Calculated properties

compound & system & method & remark & result \\
\hline
bilayer of a-SiO2 on top of a-InGaZnO4 & O atom (bonded to 1 Ga at 1.82 Å and 2 Zn at 2.00 to 2.05 Å; 2.6 Å from the defect's centre; 6.8 Å into the amorphous InGaZnO4 from the interface) at W on Ga's site with added H (charge +3; spin moment 1 μB; 6.8 Å into the amorphous InGaZnO4 from the interface) in a stack & PBEsol ΔSCF on HSE06 geometries & atoms' shifts narrowly missed their lab check; one small model of the interface; includes a wider rearrangement of the stack; an unsure alignment & initial-state part of the O 1s shift (relative to the same atom without the defect) 0.60 eV; final-state (screening) part of the O 1s shift (relative to the same atom without the defect) 0.04 eV \\
one Se atom on free-standing monolayer h-BN with a 21.8° tilt grain boundary of pentagons and heptagons containing N–N bonds & from-below landing site, relaxed defect with distinguishable upper and lower sides & r²SCAN+rVV10 & bonds of the sheet break open & height above the sheet's mid-plane -1.91 Å; Bader charge of Se 0.73 e; magnetic moment in the PAW sphere of Se 0.00 μB; shortest distance from the guest Se to the sheet's N 1.83 Å; largest displacement of an atom of the sheet 1.14 Å; net spin moment 0.00 μB \\
SiClF3* on Co/Si-terminated CoSi2(110) & - & rev-vdW-DF2 & this method missed its lab check & adsorption energy (negative if bound) -0.29 eV; formation energy (against HF(g), SiH4(g), HCl(g) and H2(g)) -4.93 eV \\
fluorinated monoclinic ZrO2(-111), with 18.0 F per nm² & reaction Zr* + 4 F* + 2 CH3SH(g) → Zr vacancy + ZrF2(SCH3)2(g) + 2 HF(g) at a top Zr atom (originally bonded to 6 F; already out on the surface, 6.4 Å from its lattice site), in a rebuilt form of the surface, 1.33 nm² cell & HSE06-D3(BJ)//r²SCAN+rVV10 & r2SCAN+rVV10 missed its lab check on which materials etch; the surface has many rebuilt forms, and lower ones may exist; the surface is metastable, as it has a lower form & overall reaction energy per atom removed 4.17 eV \\